1. YbPd2Si2 (I4/mmm, tetragonal): r2SCAN formation enthalpy -0.9 eV atom⁻¹
2. Ta2TiV2N5 (P3m1, trigonal): PBEsol formation enthalpy -1.4 eV atom⁻¹
3. Sn3Te2Se (P-3m1, trigonal): PBEsol formation enthalpy -0.3 eV atom⁻¹
4. MgSnN2 (magnesium tin nitride) (I4_1/amd, tetragonal): LAK (remark: doubtful: it includes the strain energy of another functional's geometry) formation enthalpy -0.4 eV atom⁻¹
5. SnPbGe2 (Pmc2_1, orthorhombic): HSE06 formation enthalpy 0.2 eV atom⁻¹
6. Mn4C5 (I4/m, tetragonal): SCAN (remark: doubtful: it includes the strain energy of another functional's geometry) formation enthalpy 0.6 eV atom⁻¹
7. BaSrGe4As4 (P2/m, monoclinic): PET-OMAD-S (machine-learned potential) (remark: doubtful: it includes the strain energy of another functional's geometry) formation enthalpy -0.4 eV atom⁻¹
8. Lu4S3O4 (Amm2, orthorhombic): SevenNet-0+D3(BJ) (machine-learned potential) formation enthalpy -3.1 eV atom⁻¹
9. ScInC (R-3m): PBEsol formation enthalpy 0.1 eV atom⁻¹
10. Mg4Sc4ZnCu (Cmmm, orthorhombic): SCAN+rVV10 formation enthalpy -0.2 eV atom⁻¹
11. RbK2LaI6 (R3, rhombohedral): rSCAN (remark: doubtful: it includes the strain energy of another functional's geometry) formation enthalpy -1.9 eV atom⁻¹
12. Rh2In2Sn (P-3m1, trigonal): vdW-DF formation enthalpy -0.3 eV atom⁻¹
13. Ba3RaPd2O6 (C2, monoclinic): r2SCAN formation enthalpy -2.2 eV atom⁻¹
14. NaSbSe2 (R-3m, rhombohedral): PBEsol formation enthalpy -0.6 eV atom⁻¹
15. Na4Ca4As3P (P-43m, cubic): optB86b-vdW formation enthalpy -0.9 eV atom⁻¹
16. Hf2ZrSeS5 (Cm): PBEsol formation enthalpy -1.5 eV atom⁻¹